First-principles data

Q: What does r2SCAN give for Cr at the Σ5 (310)[001] symmetric tilt grain boundary in fcc Rh (substituting for Rh 2.3 Å from the boundary plane, one solute atom per 0.91 nm²) (remark: this method missed its lab check)?
A: The segregation energy from a substitutional site in bulk Rh (negative if bound) is -0.01 eV.